With r²SCAN, we obtain for CrAg (C2/m) a formation enthalpy of 0.19 eV per atom. Calculations on zirconium titanium oxide (ZrTi₂O₅) (C2/m, #12) with r2SCAN+U yield a D_calc of 4.49 g/cm³ and a decomposition energy (negative if stable) of 115 meV/atom. With r2SCAN+rVV10, we obtain for CuPtMo2S6 (P2/m) a magnetization M of 0.00 μ_B/atom. With r2SCAN+rVV10, we obtain for (ClO₂F)(ClOF₃) (Pnma, #62) a magnetization M of 0.00 μ_B/atom. With r²SCAN, we obtain for copper manganese iron oxide (Cu₇MnFe₁₀O₂₄) (C2/m, #12) a maximum atomic magnetic moment μ_max of 3.79 μ_B, a μ0M of 0.00 T and an energy of the lowest non-ferromagnetic order relative to the ferromagnetic state of -230 meV per magnetic atom. Calculations on iron fluoride (Fe₉F₃₁) (P1, #1) with HSE06 yield a calculated energy gap of 5.15 eV. Calculations on nickel platinum oxide (Ni₂PtO₄) (Pbam, #55) with a test of r2SCAN+U's magnetic order (no splitting calculated) (remark: not an altermagnet) yield an average altermagnetic splitting ⟨ΔE⟩ from HSE06 of 0.000 eV. Calculations on Fe2ScVO6 (R3) with r2SCAN+U (remark: the magnetic order is undecided) yield a μ0M of 0.89 T. Calculations on the W-Fe-Co-Ga compound WFe₂Co₉Ga₄ (P4/mmm, #123) with r²SCAN yield a compression modulus of 197 GPa. With r²SCAN, we obtain for titanium vanadium nitride (Ti₅V₂N₈) (I4/mmm, #139) a compression modulus of 259 GPa. With r²SCAN, we obtain for iron silicide (Fe₂Si₃) (P4̄c2, #116) a formation enthalpy of -0.17 eV per atom. With r²SCAN, we obtain for the Nb-W-Mn compound Nb₁₂WMn₃ (Fm3̄, #202) a V/N of 17.4 A^3/atom. With r²SCAN, we obtain for CuNiGaS3 (C2221) a G of 34 GPa and a Young's modulus of 90 GPa. Calculations on molybdenum trisulfide (MoS₃) (P1̄, #2) with r2SCAN+rVV10 yield a V/N of 18.2 A^3/atom. With r²SCAN, we obtain for the Nb-Ru-In-Sn compound NbRuIn₂Sn₃ (Pmmm, #47) a calculated energy gap of 0.00 eV. As measured, BiFeO3 (R3c) has an ordered moment of 3.75 μB (for Fe) and a saturation magnetisation of 0.0013 T (298 K, approximate, epitaxial film of an antiferromagnet). With r2SCAN+U, we obtain for bismuth ferrite (BiFeO₃) (Pc, #7) a maximum atomic magnetic moment μ_max of 3.84 μ_B, a μ0M of 0.00 T and an energy of the lowest non-ferromagnetic order relative to the ferromagnetic state of -20.4 meV per magnetic atom. Calculations on C₁₄H₆N₆Se (P1̄, #2) with rev-vdW-DF2 yield a D_calc of 1.95 g/cm³ and a decomposition energy (negative if stable) of 270 meV/atom. With r²SCAN, we obtain for manganese molybdenum nitride (MnMoN₂) (Pbcm, #57) a magnetization M of 0.00 μ_B/atom. Calculations on zirconium titanium oxide (ZrTiO₂) (P6̄, #174) with r²SCAN yield a V/N of 11.7 A^3/atom. Calculations on Ni3Pd2 (R-3m) with r²SCAN yield a magnetization M of 0.62 μ_B/atom. Calculations on HgTeS₃ (P1̄, #2) with r²SCAN yield a calculated energy gap of 1.78 eV. With r²SCAN, we obtain for yttrium oxide (Y₄O₅) (C2/m, #12) a V/N of 15.8 A^3/atom. With r²SCAN, we obtain for indium silicide (In₅Si₂) (P3̄m1, #164) a magnetization M of 0.00 μ_B/atom. With the relaxation of a second structure type (r2SCAN), we obtain for the Ac-Pt-Bi compound AcPtBi (Pnma, #62) a calculated Kohn–Sham gap change on transformation to the half-Heusler phase of 0.00 eV and a relative change in volume on going to the half-Heusler phase of 5.0 %.